DFT results

AlTaO₄ (aluminum tantalate) (#109), (1 1 0)-oriented surface, d_slab = 6.9 Å by SevenNet-l3i5 (machine-learned potential) -> surface energy 1.0 J/m2